Calculations on cristobalite-type boron arsenate (+1.2% biaxial strain in the (110) plane) with HSE06 yield a calculated energy band gap of 6.80 eV. With CAM-B3LYP, we obtain for cubic VRhGe in #216 a lowest zone-centre optic mode frequency (negative when imaginary) of 232.5 cm⁻¹. Calculations on Sb3O4Br in P4/mmm with evGW0@r2SCAN yield a calculated minimum vertical band gap of 2.243 eV and a median ħω of optical transitions of 6.352 eV. With AM05, we obtain for tetragonal TaNbSi$_{2}$P$_{2}$ in #99 a cell volume per atom of 14.7 Å³ per atom.